Task: estimate the DFT-PBE result for B1 Bi4 Ga1 Sc2 (P3m1) (with the lattice vectors of GaAl2BBi4).
Answer: mean nearest-neighbour distance 2.624 Å and average of the 4 shortest interatomic distances from the Sc site 2.797 Å

Task: estimate the DFT-PBE result for ordered In0.8Ga0.2Sb (R3m) (uniaxial ε_[11-20] = +1%, ε_⊥ = 0).
Answer: mean nearest-neighbour distance 2.823 Å, distance from gallium to the closest atom in its first coordination shell 2.708 Å and longest Ga bond length in the first coordination shell 2.808 Å

Q: What does DFT-PBEsol give for Bi2 Ga2 In1 P1 (I-4m2) ((001) biaxial strain, ε_∥ = +3%, ε_⊥ = 0)?
A: The mean nearest-neighbour distance is 2.671 Å, the distance from phosphorus to the closest atom in its first coordination shell is 2.543 Å and the longest P bond length in the first coordination shell is 2.543 Å.

Q: What does DFT-PBEsol give for a sheet of FeNiBr4?
A: The mean nearest-neighbour distance is 2.522 Å, the thickness d from the bottommost to the topmost atom is 2.907 Å, the unit-cell parameter a is 3.625 Å, the b-axis lattice constant is 6.322 Å and the average of the 6 shortest interatomic distances from the Fe site is 2.560 Å.

Q: What does DFT-PBEsol give for a sheet of SbNbC2 (+2.4% uniaxial strain in its plane, at right angles to a shortest lattice vector)?
A: The mean nearest-neighbour distance is 2.090 Å, the thickness d from the bottommost to the topmost atom is 3.619 Å, the distance from niobium to the closest atom in its first coordination shell is 2.022 Å, the longest Nb bond length in the first coordination shell is 2.101 Å and the lateral strain ε_lat (in-plane) is -0.869 %.

Q: What does DFT-PBEsol give for Cs1 I3 Pb1 (Pm-3m) (with the lattice vectors of RbPbI3)?
A: The mean nearest-neighbour distance is 3.373 Å and the average of the 12 shortest interatomic distances from the Cs site is 4.405 Å.

Task: estimate the DFT-PBE result for Ag1 Li1 Nb1 Zr1 (Pmm2) ((100) biaxial strain, ε_∥ = +2%, ε_⊥ = 0).
Answer: mean nearest-neighbour distance 2.718 Å, distance from lithium to the closest atom in its first coordination shell 2.653 Å and longest Li bond length in the first coordination shell 3.303 Å

Task: estimate the DFT-r2SCAN result for chalcopyrite AgAlTe2 (with the lattice vectors of AgGaTe2).
Answer: mean nearest-neighbour distance 2.674 Å and average of the 4 shortest interatomic distances from the Al site 2.634 Å

Task: estimate the DFT-PBE result for Cs2 F6 Fe1 Li1 (P-3m1) (with the lattice vectors of Rb2LiFeF6).
Answer: mean nearest-neighbour distance 2.184 Å and average of the 12 shortest interatomic distances from the Cs site 3.146 Å

Q: What does DFT-r2SCAN give for C5 Si3 Ti2 (R3m) (uniaxial ε_[1-100] = +1.6%, ε_⊥ = 0)?
A: The mean nearest-neighbour distance is 1.930 Å, the distance from carbon to the closest atom in its first coordination shell is 1.864 Å and the longest C bond length in the first coordination shell is 2.098 Å.

Task: estimate the DFT-PBEsol result for Pb2LaNbO6 (Pmm2) (-3% uniaxial strain along [001], other dimensions held).
Answer: mean nearest-neighbour distance 2.075 Å, distance from lead to the closest atom in its first coordination shell 2.298 Å and longest Pb bond length in the first coordination shell 2.782 Å

Task: estimate the DFT-r2SCAN result for Bi1 Ga1 Pb1 Te4 (I-4m2) (with the lattice vectors of PbBiSbTe4).
Answer: mean nearest-neighbour distance 2.967 Å and average of the 6 shortest interatomic distances from the Ga site 3.012 Å

Task: estimate the DFT-PBEsol result for YAl3N4 (C2/m) (on the lattice of YSc3N4).
Answer: mean nearest-neighbour distance 2.055 Å and average of the 6 shortest interatomic distances from the Al site 2.250 Å

Task: estimate the DFT-r2SCAN result for ordered In0.2Ga0.4Al0.4N (R3m) ((11-20) biaxial strain, ε_∥ = -2.4%, ε_⊥ = 0).
Answer: mean nearest-neighbour distance 1.897 Å, distance from aluminum to the closest atom in its first coordination shell 1.822 Å and longest Al bond length in the first coordination shell 1.923 Å

Task: estimate the DFT-PBEsol result for Ag2 Br4 Pd1 (P4/mmm) (with the lattice vectors of K2PdBr4).
Answer: mean nearest-neighbour distance 2.699 Å and average of the 8 shortest interatomic distances from the Ag site 3.375 Å

Q: What does DFT-PBEsol give for Li1 Zn1 (Pm-3m) (remark: doubtful)?
A: The mean nearest-neighbour distance is 2.636 Å and the average of the 8 shortest interatomic distances from the Zn site is 2.636 Å.

Q: What does DFT (LDA) give for MgZnO2 (R-3m) (-1.5% biaxial strain in the (0001) plane, other dimensions held)?
A: The mean nearest-neighbour distance is 2.066 Å, the distance from zinc to the closest atom in its first coordination shell is 2.097 Å and the longest Zn bond length in the first coordination shell is 2.097 Å.

Q: What does DFT-PBE give for Cu1 O6 Sc1 Sn2 (R3) (with the lattice vectors of CuAlSn2O6)?
A: The mean nearest-neighbour distance is 2.014 Å and the average of the 6 shortest interatomic distances from the Sc site is 2.099 Å.

Task: estimate the DFT-PBEsol result for Mn3 Se2 (P4mm) (shear strain of +6.75% between the [100] and [001] directions).
Answer: mean nearest-neighbour distance 2.385 Å, distance from manganese to the closest atom in its first coordination shell 2.351 Å and longest Mn bond length in the first coordination shell 2.630 Å

Q: What does DFT-PBEsol give for Cd5SeTe4 (I4/mmm) (+2% uniaxial strain along [110], other dimensions held)?
A: The mean nearest-neighbour distance is 2.901 Å, the distance from cadmium to the closest atom in its first coordination shell is 2.800 Å and the longest Cd bond length in the first coordination shell is 3.097 Å.

Q: What does DFT-PBEsol give for ordered OsGe0.25Si0.75 (R3) ((11-20) biaxial strain, ε_∥ = +3%, ε_⊥ = 0)?
A: The mean nearest-neighbour distance is 2.406 Å, the distance from osmium to the closest atom in its first coordination shell is 2.388 Å and the longest Os bond length in the first coordination shell is 3.041 Å.

Task: estimate the DFT-PBEsol result for a 2D sheet of Ni1 O1 (with the lattice vectors of CuO).
Answer: mean nearest-neighbour distance 1.907 Å, thickness d from the bottommost to the topmost atom 0.000 Å and average of the 4 shortest interatomic distances from the Ni site 1.907 Å

Q: What does DFT-r2SCAN give for Al1 Ga2 N3 (Immm) (uniaxial ε_[001] = +1%, ε_⊥ = 0)?
A: The mean nearest-neighbour distance is 2.069 Å, the distance from nitrogen to the closest atom in its first coordination shell is 2.055 Å and the longest N bond length in the first coordination shell is 2.134 Å.

Task: estimate the DFT-PBEsol result for a 2D sheet of Ge1 Sc2 Te4.
Answer: mean nearest-neighbour distance 2.862 Å, thickness d from the bottommost to the topmost atom 10.28 Å, unit-cell parameter a 4.102 Å and average of the 6 shortest interatomic distances from the Sc site 2.922 Å